Ta [Im3̄m, cubic], in tension along [111], other stresses relaxed; r²SCAN (remark: the structure may change to another form before the highest stress; past the first instability in r2SCAN); lateral strain ε_lat parallel to [11̄0] at 37.5% axial extension: -8.7 %; lateral strain ε_lat parallel to [11̄0] at 40% axial extension: -9.2 %; lateral strain ε_lat parallel to [11̄0] at 42.5% axial extension: -9.8 %
gas-phase dissociation Hf(vinyl)Cl3 → HfCl3 + C2H3; B2GP-PLYP-D3(BJ)//ωB97X-D3(BJ) (remark: not checked against measurements); bond dissociation energy at 0 K: 3.80 eV
monoclinic HfO₂ [P2₁/c, monoclinic], Si_{Hf}–Oᵢ, charge +1, spin 1/2, about C1 symmetry, nucleus: O with 1 O at 1.32 Å, 1 Si at 1.83 Å and 1 Hf at 2.68 Å, part of the defect and with the most spin; DD-PBE0 on HSE06 geometries; isotropic ¹⁷O hyperfine constant A_iso: -44.2 MHz; anisotropic ¹⁷O hyperfine coupling constant b (A∥ = a + 2b): -94.9 MHz; Voronoi spin population of the atom: 0.516 electrons
rhombohedral Sb₂Te₃, point defect Cu_{Sb}, with the pure elements as reservoirs; HSE06 (remark: an unsure finite-size correction; not checked against measurements); defect formation energy at mid-gap: -0.38 eV; thermodynamically stable charge state at EF = E_VBM + Eg/2: -2 e; E_f(q = -2, EF = E_VBM): 0.05 eV
gas-phase electron-impact dissociative ionization e + SnH₂Br → SnHBr⁺ + H + 2e; CCSD(T)//ωB97X-D3(BJ) (remark: not checked against measurements); thermochemical reaction threshold ΔE(0 K): 10.56 eV
Al-site Si at the [11̄0] symmetric tilt Σ3 (112) grain boundary in CsCl-type RhAl, most stable site, one solute atom per 0.87 nm²; r²SCAN; shortest Si-Rh distance from the solute: 2.47 Å; shortest Si-Al distance from the solute: 2.68 Å; q_Bader of the Si solute: 0.52 e; Voronoi volume of the Si solute: 13.1 Å^3
the aqueous equilibrium [ZrF3(OH)(H2O)4] ⇌ [ZrF3(OH)2(H2O)]⁻ + 2 H2O + H⁺; LC-ωPBE-D3(BJ)/SMD//B3LYP-D4 with no outer waters and a literature proton hydration energy (remark: the same calculation in ωB97M-V/SMD missed its lab check; the method's mean absolute error on like measurements is 4.1 log units); acid dissociation constant (pKa) at 25 °C: -0.1
H interstitial in amorphous In-Zn-O (In:Zn = 2:1), 168-atom sample no. 1, Fermi level at the conduction band minimum, against ½H2; HSE06 (remark: a learned potential made the glass; the activation energy is too high, to judge by measurements); E_f + Em (lowest formation energy, long-range migration barrier), q = +1: -0.14 eV
NiAl [Pm3̄m, cubic], in tension along [100], other stresses relaxed; r²SCAN; true stress at 15% tensile strain: 9.25 GPa; true stress at 17.5% tensile strain: 10.5 GPa; true stress at 20% tensile strain: 11.6 GPa; true stress at 22.5% tensile strain: 12.8 GPa; true stress at 25% tensile strain: 14.6 GPa; true stress at 27.5% tensile strain: 17.0 GPa
freestanding corundum-type Al₂O₃ (α phase, R3̄c) nanosheet with (112̄0) faces and a thickness of 6 cation layers, indexed on a 4.8 × 4.8 × 13.0 Å cell, with 2 H2O taken up on each face per 36 Å² cell; r2SCAN+rVV10 (remark: not checked against measurements); average M–OH bond length for surface OH coordinated to 2 cations: 1.86 Å; ⟨q_Bader⟩ of μ_2-OH at the surface: -0.85 e; average M–OH bond length for surface OH coordinated to 3 cations: 1.97 Å; ⟨q_Bader⟩ of μ_3-OH at the surface: -0.88 e
lone aluminum atom on a free-standing one-layer 1H-MoS₂ membrane with one missing S atom in the top face; HSE06+rVV10 on r2SCAN+rVV10 geometries (remark: the same calculation in r2SCAN+rVV10 missed its lab check); depth of the deepest binding site below the free-atom energy (positive if bound): 3.28 eV; transition-state energy relative to the isolated atom, for passage through the sheet: 0.76 eV; energy relative to an adatom on the pristine sheet at its deepest site: -1.60 eV; relative energy of the pass-through transition state (zero: adatom on pristine sheet): 2.44 eV
Cd-substituted m-phase ZrO₂ (P21/c) with a Cd cation fraction of 6.25% and a compensating O-vacancy fraction of 3.12%, stress-free, one quasi-random Zr30Cd2O62 cell; HSE06 (remark: not checked against measurements); theoretical VBM–CBM gap (counting any defect levels): 4.79 eV
initially bare anatase TiO2(101), after replacing 1.7 O per nm² by S, reaction O(surface) + H2S(g) → S(surface) + H2O(g), 1.16 nm² cell; r2SCAN+rVV10 (remark: not checked against measurements); mean reaction energy between zero coverage and this coverage: 0.21 eV; mean energy change of the reaction on going from 0.9 nm⁻² to this coverage: 0.20 eV
Si-I, point defect Ag_{Si}, charge -2, spin 1/2, about C1 symmetry, nucleus: Si with 4 Si at 2.34 to 2.37 Å, 5.92 Å from the atom with the most spin; PBEsol on HSE06 geometries (remark: the isotropic part lacks core polarization); Fermi-contact hyperfine coupling a for silicon-29: -8.95 MHz; anisotropic ²⁹Si hyperfine constant b (A∥ = a + 2b): -2.14 MHz
reaction Ru(C2H5)Cp(CO)2* → RuCp(CO)2* + C2H5* on Ru(0001) precovered with 5.0 O per nm², 1.59 nm² cell; RPBE//rev-vdW-DF2 (remark: the reactant is unbound in this method, so this means little); forward barrier Ea,fwd, referenced to the adsorbed reactant: 0.97 eV
the gas-phase dissociation InH3(OH2)⁺ (in loosely held pieces) → InH3⁺ (as loosely held pieces) + H2O; ωB97M-V//ωB97X-D3(BJ) (remark: not checked against measurements); dissociation energy at 0 K: 1.22 eV
monolayer MoS₂ capped with amorphous HfO₂, O atom (bonded to 2 Hf at 1.94 to 1.99 Å with an angle of 110°; 0.0 Å from the defect's centre; 1.2 Å into the amorphous HfO2 from the interface) at an O dangling bond (backed by two Hf) (charge -1; 1.2 Å into the amorphous HfO2 from the interface) in a stack; r2SCAN ΔSCF on HSE06+D3(BJ) geometries (remark: atoms' shifts narrowly missed their lab check; one small model of the interface); O 1s core-level shift relative to the same atom in the defect-free structure: -2.49 eV
Ga:ZrO₂ in the antipolar Pbca phase, 12.5 cation% Ga, with compensating V_O on 3.12% of O sites, stress-free, one quasi-random Zr28Ga4O62 cell; PBEsol (remark: not checked against measurements); theoretical VBM–CBM gap (counting any defect levels): 3.64 eV
beta-SiC, point defect Ruᵢ; r²SCAN; Bader charge of the Ru atom in charge state +2: -0.24 e; Bader charge of the Ru atom in charge state +1: -0.28 e
CH* ⟶ C* + H* on CoSi₂(111) with Si termination; RPBE//rev-vdW-DF2 (remark: not checked against measurements; the surface itself rearranges); ΔE_rxn (species adsorbed separately): 0.62 eV
B1 MgO, Li_{Mg}–V_{Mg}, in its lowest form at each charge; HSEsol (remark: the pair may not be bound; not checked against measurements); ΔV_rel (q = -2, EF = EV): 4.2 Å^3; V_rel (q = -2, EF = CBM): -16.1 Å^3
third intermediate in the aqueous cleavage of the Si-N bond of Si(OH)3-NH2 (a cluster model of silicon nitride) by F⁻, 4 further explicit waters, etchant at 1 mol/L, associative path; at this point: adduct; ωB97M-V/SMD//B3LYP-D4; Wiberg bond index of the Si–N bond to the leaving group: 0.38; IAO charge on the central Si atom: 1.86 e; q_IAO(leaving N): -0.76 e; Wiberg bond index of the newly formed Si–F bond: 0.49
low-density amorphous structure of InGaZnO₄ at 5.53 grams per cubic centimetre, O atom (neighbours Ga at 1.90 Å (which has 4 O), Zn at 2.03 Å (4 O), Zn at 2.05 Å (4 O), Zn at 2.08 Å (4 O)), defect-free, quenched sample 3, 1 eV broadening, energy scale calibrated to ZnO's measured peak; r2SCAN with a full core hole (remark: such values missed their lab check; a learned potential made the glass); E_onset (O K-edge, σ = 0.25 Mb): 532.40 eV; centre of gravity of the oxygen K-edge X-ray absorption spectrum over 528–548 eV: 538.58 eV; O K-edge XAS peak position (1st of 2 peaks): 533.8 eV; E_peak (O K-edge XAS, 2nd of 2 peaks): 539.5 eV
gas-phase reaction Si(SiH3)Cl3 → SiCl3 + SiH3; CCSD(T)//PBE0-D3(BJ); reaction enthalpy for bond cleavage at 298 K: 323.6 kJ mol⁻¹
ZrO₂ (polar orthorhombic Pca2₁) doped with Al on 6.25% of the cation sublattice and charge-balanced by vacancies on 1.56% of O sites, (001) film at -2% biaxial strain, one quasi-random Zr30Al2O63 cell; r²SCAN (remark: not checked against measurements); one third of the trace of the static dielectric tensor at fixed strain: 28.4; out-of-plane static dielectric constant at fixed strain: 38.3; average high-frequency dielectric constant ε∞: 4.94; clamped static relative permittivity along a (long axis): 21.0; clamped static relative permittivity along b: 25.9; static k value along the polar c axis at fixed strain: 38.3
bare tetragonal W2N(001), of the β-Mo2N type, reaction aniline → C6H6N* + H* (by C-H scission, on the surface's metal atoms), 1.46 nm² cell; rev-vdW-DF2//r2SCAN+rVV10 (remark: not checked against measurements; its electronic state is in doubt; the slab has a lower form); energy change from isolated reactants to adsorbed products, surface annealed: -3.28 eV
Cd replacing Al at the 180° (101̄0) DW in wurtzite-phase AlN, the zigzag inversion boundary IDB*, charge -1, one defect per 93 Å² of wall, wall moving held flat; r2SCAN on r2SCAN+rVV10 geometries (remark: not checked against measurements); domain-wall motion barrier without the defect, for the same wall area: 3.110 eV
H interstitial in amorphous In-Ga-O (In:Ga = 1:5), 180-atom sample no. 7, Fermi level at the conduction band minimum, against ½H2; r²SCAN (remark: a learned potential made the glass; the activation energy is too high, to judge by measurements); E_f + Em (lowest formation energy, long-range migration barrier), q = +1: 0.58 eV
Σ33 (118)[1-10] symmetric tilt grain boundary in fcc Al; PBEsol + Landauer transport (remark: the same calculation in r2SCAN missed its lab check); ASR (area-specific resistance): 0.291 fΩ m²; mean electron reflection probability: 30.9 %; Landauer conductance per unit cross-sectional area: 1.062 ×10¹⁵ S/m²
reactant complex of the gas-phase abstraction Ru(EtCp)2 + OH → Ru(cyclo[C(CHCH3)CHCHCHCH])(EtCp) + H2O, doublet; r2SCAN-D4//ωB97X-D3(BJ) (remark: not checked against measurements); relative enthalpy at 298 K (vs. separated reactants): -25.2 kJ mol⁻¹
reaction SiClBrI(g) → SiClI(g) + Br(g); B2GP-PLYP-D3(BJ)//ωB97X-D3(BJ) (remark: not checked against measurements); bond dissociation energy at 0 K: 2.25 eV
hafnon (HfSiO₄), V_{Hf}–V_{O}, charge -3, spin 1/2, about Cs symmetry, nucleus: O with 1 Si at 1.63 Å and 2 Hf at 2.19 to 2.28 Å, 1.63 Å from the atom with the most spin; r2SCAN on HSE06 geometries (remark: the sign means little, as η is near 1); ¹⁷O nuclear quadrupole coupling e²Qq/h: 3.15 MHz